First-principles data

crystal	symmetry	case	theory	polar optical phonon scattering rate of holes in the pure crystal at 600 K [per ps]	S (AMSET, p = 10¹⁹ cm⁻³, T = 600 K) [uV/K]
Ge2SeS	R3m, rhombohedral	temperature: 600, bands: hse06, carriers: holes, doping: 19	AMSET without the carriers' screening of phonons (r2SCAN's bands fitted to HSE06's, with spin-orbit coupling)	71.7	337
Cu2WTe4	I-42m	temperature: 600, bands: hse06, carriers: holes, doping: 19	AMSET without the carriers' screening of phonons (r2SCAN's bands fitted to HSE06's, with spin-orbit coupling)	20.5	411
Se3S	P3121	temperature: 600, bands: hse06, carriers: holes, doping: 19	AMSET without the carriers' screening of phonons (r2SCAN's bands fitted to HSE06's, with spin-orbit coupling)	40.4	474
Ag3AuSb4Te4	Pc, monoclinic	temperature: 600, bands: hse06, carriers: holes, doping: 19	AMSET without the carriers' screening of phonons (r2SCAN's bands fitted to HSE06's, with spin-orbit coupling)	19.0	420
zinc tin telluride ZnSnTe2	R3m, rhombohedral	temperature: 600, bands: hse06, carriers: holes, doping: 19	AMSET without the carriers' screening of phonons (r2SCAN's bands fitted to HSE06's, with spin-orbit coupling)	141.5	315